At the r2SCAN with a full core hole level, an O atom (neighbours Ga at 1.86 Å (which has 4 O), Ga at 1.89 Å (5 O), Ga at 1.92 Å (4 O)) in amorphous Ga$_{2}$O$_{3}$ (melt-quench model no. 7, without defects, 1 eV smearing, energy calibration from the experimental ZnO peak position) (remark: not checked against measurements; a learned potential made the glass) shows an absolute height of the 1st of 2 peaks in the oxygen K-edge absorption spectrum of 1.21 Mb and an O K-edge XAS intensity at the top of peak 2 of 2 (as a cross section) of 0.62 Mb.

At the rev-vdW-DF2//r2SCAN+rVV10 level, the ligand transfer F* + BBr3 → Br* + BFBr2, which hands Br to a top Hf atom (originally bonded to 6 F) on amorphous HfF$_{4}$ (lateral cell area of 1.39 nm²) (remark: r2SCAN+rVV10 missed its lab check on barriers; one site of one small amorphous model) shows a transition-state energy relative to the initial state of the path of 0.04 eV, a transition state energy with respect to the separated reactants of -0.21 eV and a barrier for the reverse step, starting from the adsorbed products of 0.30 eV.

At the r2SCAN level, the Ru-O pair (Ru on Ir's site and O off-centre on a vacant Ir site) in Ir (Fm$\bar{3}$m) (supercell of 108 sites, pair distance 1.97 Å, ideal sites 2.72 Å apart, 2 shared host neighbours, O with 2 neighbouring Ir) shows a relaxation volume difference ΔΩ$_{rel}$ (pair minus sum of isolated defects) of -0.2 Å3, a largest shift in position of any host atom of 0.08 angstrom, a partial charge on ruthenium from Bader analysis of 0.56 e, a closest Ru-Ir contact of 2.64 angstrom, an off-center displacement of Ru of 0.09 angstrom and a partial charge on oxygen from Bader analysis of -0.80 e.

At the r2SCAN+rVV10 level, zinc blende Zn0.67Mg0.33O with Si on 4.17% of the cation sites and compensating vacancies on 4.17% of the cation sites (stress-free, one quasi-random Zn28Mg16Si2O48 cell) shows a CN_eff(Zn) of 3.8, an average bond distance of Zn to its bonded neighbors of 1.959 angstrom, a CN_eff(Mg) of 3.9, an average bond distance of Mg to its bonded neighbors of 1.955 angstrom, a CN_eff(Si) of 4.0 and an average bond distance of Si to its bonded neighbors of 1.651 angstrom.

At the RPBE level, tungsten substituting for cobalt at the Σ5 (310)[001] symmetric tilt grain boundary in fluorite CoSi$_{2}$ (Γ = 1/0.89 atoms/nm²) (remark: not checked against measurements; a lower, rearranged form isn't counted; the host has moments that may be an artifact; the fracture surfaces are metastable) shows a change in Griffith work of interfacial separation per solute atom (Rice-Wang, negative if embrittling), solute at the energetically preferred site on either fracture surface of -0.34 eV.

At the r2SCAN level, an In atom (with a share of the trapped electrons; neighbours O at 2.13, 2.17, 2.27 and 2.36 Å; nearest metal Zn at 2.61 Å; 5.11 Å from the defect) at an O vacancy holding one H (charge -1; as H on metal; the missing O was bonded to 1 Ga and 2 Zn; nearest metals Ga at 1.8 Å, Zn at 1.9 Å, Zn at 2.5 Å, Ga at 2.9 Å and Zn at 3.4 Å) in amorphous In-Ga-Zn oxide (In:Ga:Zn = 1:3:6) (remark: not checked against measurements; a learned potential made the glass; it may ionize in a larger cell; metals trap two of the electrons, and in HSE06 such forms are almost never as stable as charge +1; without the cell's charged background, about 0.2 eV higher per unit of positive charge; with the core hole its sign may differ) shows an initial-state In 1s core-level binding energy shift relative to the In average in the defect-free film of -0.21 eV and an In 1s BE shift (initial state only, same atom, defective minus pristine) of -0.14 eV.

At the LAK on r2SCAN geometries level, an O atom (bonded to 2 In and 1 Ga; 3.97 Å from the defect) at an O vacancy holding one H (charge +1; as H on metal; the missing O was bonded to 4 In; nearest metals In at 2.1 Å, In at 2.1 Å, In at 2.4 Å, In at 2.5 Å and Ga at 3.4 Å) in amorphous In-Ga oxide (In:Ga = 2:1) (remark: such values missed their lab check; a learned potential made the glass) shows a ¹⁷O quadrupolar coupling constant C_Q of 4.72 MHz.

At the r2SCAN level, an O atom (bonded to 2 Ga and 1 Zn at 1.82 to 2.20 Å) in amorphous Ga-Zn oxide (Ga:Zn = 2:1) (defect-free, quenched sample 3) (remark: such values missed their lab check; a learned potential made the glass) shows a ¹⁷O quadrupolar coupling constant C_Q of 4.43 MHz and an EFG asymmetry parameter η of 0.84.

At the PBEsol level, diffusion of the pair of substitutional Mn and a vacancy on Al sites along the (112)[1-10] symmetric tilt grain boundary in θ-CuAl2 (remark: not checked against measurements; the defect's lowest form includes an antisite, and might come apart) shows an energy of the defect at the boundary minus that of the same defect in bulk CuAl$_{2}$ of -1.65 eV.

At the harmonic transition-state theory on r2SCAN+rVV10//rev-vdW-DF2 level, the loss of one F atom from adsorbed RhF$_{6}$ to the Rh(111) surface, leaving RhF$_{5}$* and F*, at an oxygen precoverage of 9.9 atoms per nm² (simulation cell of 1.01 nm² in the surface plane) (remark: the same calculation in rev-vdW-DF2 missed its lab check on clean surfaces' barriers; the barrier may be too high, as the path starts above the reactants' lowest state; the energy of spin polarization is rev-vdW-DF2's; the layer rearranges into a higher form than its reference, and a lower one may exist; the search may have missed a lower arrangement of the layer; any barrier to entering the layer is left out; no saddle was found on the path; the slab's lower magnetic state isn't used; may be too fast, as any rise to the separated fragments isn't counted) shows a log10 of the reactive sticking probability at 300 °C, assuming no blocking by the layer of 0.0.

At the PBEsol on HSE06 geometries level, Lu incorporated on the Hf sublattice next to Zr incorporated on the Hf sublattice in baddeleyite-type HfO$_{2}$ (charge 0, spin 1/2, about C1 symmetry, nucleus: Hf with 7 O at 2.04 to 2.21 Å, 2.21 Å from the atom with the most spin) shows an atomic spin population (Voronoi partitioning) of -0.009 electrons.

At the PBEsol level, Zn/Hf co-substituted wurtzite GaN with cation-site fractions of 8.33% Zn and 8.33% Hf ((0001) film, +2% epitaxial strain, one Ga$_{40}$Zn$_{4}$Hf$_{4}$N$_{48}$ SQS supercell) (remark: not checked against measurements) shows a static relative permittivity ε$_{r}$ normal to c at constant strain of 11.42 and a static k value along c at fixed strain of 14.31.

At the r2SCAN level, an O atom (bonded to 2 In and 1 Zn; 2.72 Å from the defect) at an O vacancy holding one H (charge -1; as H on metal; the missing O was bonded to 3 In and 1 Zn; nearest metals In at 2.0 Å, In at 2.0 Å, Zn at 2.3 Å, In at 2.7 Å and Zn at 3.2 Å) in a-In–Ga–Zn–O with cation ratio In:Ga:Zn = 4:2:3 (remark: not checked against measurements; a learned potential made the glass; it may ionize in a larger cell; metals trap two of the electrons, and in HSE06 such forms are almost never as stable as charge +1; without the cell's charged background, about 0.2 eV higher per unit of positive charge; with the core hole its sign may differ) shows an initial-state O 1s core-level binding energy shift relative to the O average in the defect-free film of -0.60 eV and an O 1s BE shift (initial state only, same atom, defective minus pristine) of -0.05 eV.

According to transition-state theory on HSE06-D3(BJ)//r2SCAN+rVV10, the etch step (*O)3Si(OH) + H2O(g) + H2O(g) → (*O)2Si(OH)2 + *OH + H2O(g) (H2O breaking the Si-O back bond, with a second H2O as the proton's relay) on α-cristobalite SiO$_{2}$(101) surface with 4.9 NH$_{2}$ groups per nm² (periodic slab with a lateral area of 1.63 nm²) (remark: r2SCAN+rVV10 missed its lab check on barriers; a lower path may exist; the surface is metastable, as it has a lower form) has a log10 of the rate constant in s⁻¹ for reaction from the adsorbed state at 25 °C of -17.3, a log10 of the rate constant in s⁻¹ for reaction from the adsorbed state at 250 °C of -5.0 and a log10 of the rate constant in s⁻¹ for reaction from the adsorbed state at 600 °C of 1.5.

According to harmonic transition-state theory on rev-vdW-DF2, the reaction Hf(CH3O)(CH3)* → Hf(CH3)* + CH3O* on Hf/N-terminated HfN(100) (remark: this method missed its lab check on barriers) has a log10 of the forward rate constant in s⁻¹ at 200 °C of -5.2, a log10 of the forward rate constant in s⁻¹ at 300 °C of -2.2, a log10 of the forward rate constant in s⁻¹ at 400 °C of -0.1 and a base-10 logarithm of the per-site reverse rate constant in s⁻¹ at 300 °C and unit coverages of 7.1.

At the r2SCAN level, an additional F atom in a-Ir$_{45}$Ta$_{55}$ (one supercell, highest-energy transition state of the easiest percolating path, with Ta atoms at 2.04, 2.09 and 2.26 Å, ZPE not included) (remark: not checked against measurements; for H in metallic glasses such barriers are mostly above the measured ones; a learned potential made the glass) shows an energy barrier to permeation per permeating atom measured from gas-phase F$_{2}$ of -0.35 eV and a diffusion energy barrier of 2.71 eV.